DFT results

crystal, system, theory, remark, "change in defect formation energy at -2% biaxial strain in the (001) plane, most favorable orientation, charge state +1, Fermi level at the VBM [meV]"
Si, "carbon–vacancy pair, energetically preferred configuration in each charge state", HSE06, it may have changed its form; a charge isn't stable at this strain, -538
zinc-blende SiGe, "germanium-site boron adjacent to a silicon monovacancy, ordered alloy, lowest-energy configuration for each charge state", HSE06, it may have changed its form; a charge isn't stable at this strain; not checked against measurements, -307